[HSE06 on r2SCAN geometries] amorphous InGaZnO4 of low density (5.24 g/cm³), O atom (bonded to 1 In, 1 Ga and 1 Zn; 3.63 Å from the defect) at an O vacancy (charge 0; the missing O was bonded to 2 In and 2 Zn; nearest metals In at 1.8 Å, In at 2.2 Å, Zn at 2.5 Å and Zn at 2.6 Å) (remark: such values missed their lab check; a learned potential made the glass): ¹⁷O QCC (C_Q) = 5.27 MHz